Computed values

r2SCAN run on W3MoCrN5 (P3m1) finished: a-axis length = 2.834 Å, c-axis length = 14.05 Å
PBEsol run on Sn3Si13 (Cm) finished: a-axis length = 6.896 Å, b-axis lattice constant = 3.981 Å, c-axis length = 26.27 Å
r2SCAN run on Pt-In compound PtIn2 (#225), Mo_Pt defect, 1 in 8 finished: a-axis length = 6.419 Å, average of the 8 shortest interatomic distances from the doping site = 2.776 Å, change in cell volume per atom = 0.738 %
r2SCAN run on Fe-Ga compound Fe3Ga2 (#166) finished: a-axis length = 5.002 Å, c-axis length = 18.95 Å, calculated density = 7.449 g/cm3, average nearest-neighbor distance = 2.491 Å, minimum atomic pair distance r_min = 2.477 Å